Computed values

| compound | symmetry | system | theory | remark | result |
|---|---|---|---|---|---|
| InCuSi2O6 | C2/c, No. 15 | - | DFT-r2SCAN | - | formation energy -2.28 eV per atom |
| Ni3Al2Si3 | R3m | - | DFT-r2SCAN | - | volume 12.9 Å³ per atom |
| CsSbSe2 | P-1, No. 2 | Sn_Sb center | r2SCAN+rVV10, against HSE06's band edges | - | defect's acceptor level, above the valence-band top 1.07 eV; defect's deepest level, from the nearer band edge 1.07 eV |
| Na2ThN2 | P-3m1 | (0001) surface | r2SCAN+rVV10 | - | semilocal ionisation energy 1.65 eV; semilocal electron affinity -0.63 eV |
| BiMn3(IO3)(SeO3)7 | P1 | - | DFT-HSE06 | - | density 4.17 g/cm³; energy above competing phases 49 meV/atom |
| La2Si2O7 | C2/m | (31-1) surface | DFT-r2SCAN | - | ionization energy 5.33 eV |
| TiSi2O6 | C2, No. 5 | - | DFT-r2SCAN | - | density 2.58 g/cm³; energy above competing phases 53 meV/atom; cohesive energy 6.52 eV/atom |
| Y7Cu16WO32 | P1 | - | r2SCAN+U | - | formation energy -1.88 eV per atom |
| Al4La7RbSi4As2Te2 | R-3m, No. 166 | - | r2SCAN+rVV10 | - | density 5.15 g/cm³; energy above competing phases 51 meV/atom; cohesive energy 4.91 eV/atom; states at Fermi level 0.30 per eV per atom |
| (10-3) Cd7Tl2Te10 surface | C2, No. 5 | - | r2SCAN+rVV10 | - | surface energy 0.37 J/m² |
| (001) GaZn23Ni34NaGe5 surface | Cmmm, No. 65 | - | RPBE | on the NaNi6Ge side of (001), next to Ni | barrier to splitting adsorbed CO2 in RPBE 0.75 eV |
| BaSr4ZnBeTiN6 | P4/nmm | - | DFT-HSE06 | - | theoretical band gap 1.58 eV |
| CuMnS2 | Pna21 | - | DFT-r2SCAN | - | shear modulus 18 GPa; Young's modulus 50 GPa |
| (001) BiNbTa2 surface | P4/nmm, No. 129 | - | DFT-r2SCAN | - | work function 4.05 eV |
| NbTa11GaBi3O36 | P1, No. 1 | - | r2SCANh | - | volume 12.3 Å³ per atom |
| CoNiO2 | R-3m, No. 166 | - | r2SCAN+U | - | volume 9.4 Å³ per atom |